DFT results

With DFT (r2SCAN), we obtain for an O atom (bonded to 1 In and 2 Zn; 2.15 Å from the defect) at interstitial H (charge +1; as a hydroxyl; nearest metals Zn at 2.5 Å, In at 2.7 Å, Zn at 3.0 Å, Zn at 3.1 Å and Ga at 3.4 Å) in amorphous InGaZnO4 of low density (5.24 g/cm³) (remark: not checked against measurements; a learned potential made the glass; includes a lasting rearrangement of the glass; without the cell's charged background, about 0.2 eV higher per unit of positive charge; with the core hole its sign may differ) an initial-state chemical shift of the O 1s binding energy from its mean in the defect-free film of -0.51 eV and an initial-state O 1s core-level binding energy shift relative to the same atom in the defect-free structure of 0.43 eV. With DFT (r2SCAN), we obtain for an O atom (bonded to 2 In and 2 Ga; 3.05 Å from the defect) at interstitial H (charge -1; as H on metal; nearest metals Ga at 1.8 Å, In at 2.1 Å, In at 2.3 Å, In at 3.0 Å and Ga at 3.3 Å) in amorphous In-Ga mixed oxide with a molar In-to-Ga ratio of 1:1 (remark: not checked against measurements; a learned potential made the glass; usually not the lowest form at this charge; without the cell's charged background, about 0.2 eV higher per unit of positive charge; with the core hole its sign may differ) an initial-state chemical shift of the O 1s binding energy from its mean in the defect-free film of 0.47 eV and an initial-state O 1s core-level binding energy shift relative to the same atom in the defect-free structure of -0.11 eV. Calculations on an O atom (bonded to 2 In and 1 Zn; 3.16 Å from the defect) at an O vacancy holding one H (charge +1; as H on metal; the missing O was bonded to 2 In and 2 Zn; nearest metals Zn at 1.8 Å, Zn at 2.0 Å, In at 2.1 Å, In at 3.0 Å and In at 3.7 Å) in amorphous In-Zn mixed oxide with a molar In-to-Zn ratio of 2:1 with DFT (r2SCAN) (remark: not checked against measurements; a learned potential made the glass; includes a lasting rearrangement of the glass; without the cell's charged background, about 0.2 eV higher per unit of positive charge; with the core hole its sign may differ) yield an initial-state chemical shift of the O 1s binding energy from its mean in the defect-free film of -0.01 eV and an initial-state O 1s core-level binding energy shift relative to the same atom in the defect-free structure of 0.22 eV. Calculations on an O atom (bonded to 1 Ga and 2 Zn; 3.04 Å from the defect) at an O vacancy holding one H (charge +1; as H on metal; the missing O was bonded to 1 In and 2 Ga; nearest metals Ga at 1.7 Å, In at 2.7 Å, Ga at 2.9 Å, Ga at 3.0 Å and Zn at 3.1 Å) in In-Ga-Zn oxide (amorphous, 1:2:1 metal atomic ratio) with DFT (r2SCAN) (remark: not checked against measurements; a learned potential made the glass; without the cell's charged background, about 0.2 eV higher per unit of positive charge; with the core hole its sign may differ) yield an initial-state chemical shift of the O 1s binding energy from its mean in the defect-free film of -0.30 eV and an initial-state O 1s core-level binding energy shift relative to the same atom in the defect-free structure of -0.07 eV. With DFT (r2SCAN), we obtain for an O atom (bonded to 3 Zn; 2.91 Å from the defect) at interstitial H (charge -1; as H on metal; nearest metals Zn at 1.7 Å, Zn at 1.7 Å, Zn at 2.1 Å, Zn at 2.6 Å and In at 3.1 Å) in amorphous In-Zn oxide (In:Zn = 1:5) (remark: not checked against measurements; a learned potential made the glass; usually not the lowest form at this charge; without the cell's charged background, about 0.2 eV higher per unit of positive charge; with the core hole its sign may differ) an initial-state chemical shift of the O 1s binding energy from its mean in the defect-free film of -0.34 eV and an initial-state O 1s core-level binding energy shift relative to the same atom in the defect-free structure of 0.15 eV. With DFT (r2SCAN), we obtain for an O atom (bonded to 1 In, 1 Ga and 1 Zn; 3.09 Å from the defect) at interstitial H (charge -1; as H on metal; nearest metals Zn at 1.6 Å, Ga at 1.8 Å, Zn at 2.9 Å, Ga at 3.0 Å and Ga at 3.3 Å) in In-Ga-Zn oxide (amorphous, 1:1:2 metal atomic ratio) (remark: not checked against measurements; a learned potential made the glass; usually not the lowest form at this charge; includes a lasting rearrangement of the glass; without the cell's charged background, about 0.2 eV higher per unit of positive charge; with the core hole its sign may differ) an initial-state chemical shift of the O 1s binding energy from its mean in the defect-free film of -0.03 eV and an initial-state O 1s core-level binding energy shift relative to the same atom in the defect-free structure of -0.27 eV. Calculations on an O atom (bonded to 1 In and 2 Ga; 3.48 Å from the defect) at an O vacancy holding one H (charge +1; as H on metal; the missing O was bonded to 1 In and 2 Ga; nearest metals Ga at 2.0 Å, In at 2.1 Å, Ga at 2.2 Å, Ga at 3.1 Å and In at 3.6 Å) in In-Ga-Zn oxide (amorphous, 1:4:1 metal atomic ratio) with DFT (r2SCAN) (remark: not checked against measurements; a learned potential made the glass; without the cell's charged background, about 0.2 eV higher per unit of positive charge; with the core hole its sign may differ) yield an initial-state chemical shift of the O 1s binding energy from its mean in the defect-free film of -0.20 eV and an initial-state O 1s core-level binding energy shift relative to the same atom in the defect-free structure of -0.06 eV. With DFT (r2SCAN), we obtain for an O atom (bonded to 2 Ga and 2 Zn; 3.17 Å from the defect) at an O vacancy holding one H (charge +1; as H on metal; the missing O was bonded to 2 Ga and 1 Zn; nearest metals Ga at 1.8 Å, Ga at 1.8 Å, Zn at 2.6 Å, Zn at 3.2 Å and Ga at 3.4 Å) in amorphous In-Ga-Zn oxide (In:Ga:Zn = 1:3:6) (remark: not checked against measurements; a learned potential made the glass; without the cell's charged background, about 0.2 eV higher per unit of positive charge; with the core hole its sign may differ) an initial-state chemical shift of the O 1s binding energy from its mean in the defect-free film of 1.44 eV and an initial-state O 1s core-level binding energy shift relative to the same atom in the defect-free structure of 0.29 eV. With DFT (r2SCAN), we obtain for an O atom (bonded to 3 In; 2.94 Å from the defect) at interstitial H (charge +1; as a hydroxyl; nearest metals In at 2.4 Å, In at 2.6 Å, Ga at 3.0 Å, In at 3.1 Å and In at 3.3 Å) in In-Ga-Zn oxide (amorphous, 3:2:1 metal atomic ratio) (remark: not checked against measurements; a learned potential made the glass; without the cell's charged background, about 0.2 eV higher per unit of positive charge; with the core hole its sign may differ) an initial-state chemical shift of the O 1s binding energy from its mean in the defect-free film of 0.13 eV and an initial-state O 1s core-level binding energy shift relative to the same atom in the defect-free structure of 0.08 eV. Calculations on an O atom (bonded to 2 Ga and 1 Zn; 3.41 Å from the defect) at an O vacancy (charge 0; the missing O was bonded to 2 Ga and 1 Zn; nearest metals Ga at 1.6 Å, Zn at 1.7 Å, Ga at 2.8 Å, Zn at 3.0 Å and Ga at 3.2 Å) in amorphous Ga-Zn mixed oxide with a molar Ga-to-Zn ratio of 1:1 with DFT (r2SCAN) (remark: not checked against measurements; a learned potential made the glass; with the core hole its sign may differ) yield an initial-state chemical shift of the O 1s binding energy from its mean in the defect-free film of 0.19 eV and an initial-state O 1s core-level binding energy shift relative to the same atom in the defect-free structure of -0.02 eV. With DFT (r2SCAN), we obtain for an O atom (bonded to 1 In and 3 Zn; 2.61 Å from the defect) at an O vacancy holding one H (charge -1; as H on metal; the missing O was bonded to 3 In; nearest metals In at 1.9 Å, In at 2.0 Å, In at 3.4 Å, In at 3.5 Å and Zn at 3.5 Å) in amorphous In-Zn mixed oxide with a molar In-to-Zn ratio of 5:1 (remark: not checked against measurements; a learned potential made the glass; it may ionize in a larger cell; metals trap two of the electrons, and in HSE06 such forms are almost never as stable as charge +1; without the cell's charged background, about 0.2 eV higher per unit of positive charge; with the core hole its sign may differ) an initial-state chemical shift of the O 1s binding energy from its mean in the defect-free film of -0.14 eV and an initial-state O 1s core-level binding energy shift relative to the same atom in the defect-free structure of 0.05 eV. Calculations on an O atom (bonded to 3 Ga; 3.78 Å from the defect) at interstitial H (charge -1; as a hydroxyl; nearest metals Ga at 2.4 Å, Ga at 2.5 Å, Ga at 2.5 Å, Ga at 2.7 Å and Ga at 2.8 Å) in amorphous In-Ga mixed oxide with a molar In-to-Ga ratio of 1:5 with DFT (r2SCAN) (remark: not checked against measurements; a learned potential made the glass; metals trap two of the electrons, and in HSE06 such forms are almost never as stable as charge +1; without the cell's charged background, about 0.2 eV higher per unit of positive charge; with the core hole its sign may differ) yield an initial-state chemical shift of the O 1s binding energy from its mean in the defect-free film of 0.97 eV and an initial-state O 1s core-level binding energy shift relative to the same atom in the defect-free structure of -0.04 eV. With DFT (r2SCAN), we obtain for an O atom (bonded to 4 Zn; 3.37 Å from the defect) at an O vacancy holding one H (charge -1; as H on metal; the missing O was bonded to 2 In and 2 Zn; nearest metals Zn at 2.1 Å, In at 2.2 Å, In at 2.3 Å, Zn at 2.8 Å and Zn at 3.0 Å) in amorphous In-Zn mixed oxide with a molar In-to-Zn ratio of 1:3 (remark: not checked against measurements; a learned potential made the glass; it may ionize in a larger cell; metals trap two of the electrons, and in HSE06 such forms are almost never as stable as charge +1; without the cell's charged background, about 0.2 eV higher per unit of positive charge; with the core hole its sign may differ) an initial-state chemical shift of the O 1s binding energy from its mean in the defect-free film of 0.11 eV and an initial-state O 1s core-level binding energy shift relative to the same atom in the defect-free structure of 0.12 eV. With DFT (r2SCAN), we obtain for an O atom (bonded to 1 Ga and 3 Zn; 3.60 Å from the defect) at interstitial H (charge +1; as a hydroxyl; nearest metals Zn at 2.4 Å, Ga at 2.4 Å, Zn at 2.6 Å, In at 2.7 Å and Ga at 3.3 Å) in In-Ga-Zn oxide (amorphous, 1:1:4 metal atomic ratio) (remark: not checked against measurements; a learned potential made the glass; includes a lasting rearrangement of the glass; without the cell's charged background, about 0.2 eV higher per unit of positive charge; with the core hole its sign may differ) an initial-state chemical shift of the O 1s binding energy from its mean in the defect-free film of 0.27 eV and an initial-state O 1s core-level binding energy shift relative to the same atom in the defect-free structure of 0.34 eV. With DFT (r2SCAN), we obtain for an O atom (bonded to 1 In and 3 Ga; 2.92 Å from the defect) at an O vacancy (charge 0; the missing O was bonded to 1 In, 1 Ga and 2 Zn; nearest metals Ga at 1.3 Å, Zn at 1.8 Å, Zn at 1.9 Å, In at 2.4 Å and In at 3.3 Å) in amorphous In-Ga-Zn oxide (In:Ga:Zn = 2:3:1) (remark: not checked against measurements; a learned potential made the glass; with the core hole its sign may differ) an initial-state chemical shift of the O 1s binding energy from its mean in the defect-free film of 0.49 eV and an initial-state O 1s core-level binding energy shift relative to the same atom in the defect-free structure of -0.02 eV. With DFT (r2SCAN), we obtain for an O atom (bonded to 2 Ga and 1 Zn; 2.89 Å from the defect) at an O vacancy (charge +2; the missing O was bonded to 3 Ga; nearest metals Ga at 2.0 Å, Ga at 2.1 Å, Ga at 2.7 Å, Ga at 2.9 Å and Ga at 3.3 Å) in amorphous Ga-Zn oxide (Ga:Zn = 5:1) (remark: not checked against measurements; a learned potential made the glass; includes a lasting rearrangement of the glass; without the cell's charged background, about 0.2 eV higher per unit of positive charge; with the core hole its sign may differ) an initial-state chemical shift of the O 1s binding energy from its mean in the defect-free film of 0.36 eV and an initial-state O 1s core-level binding energy shift relative to the same atom in the defect-free structure of 0.45 eV.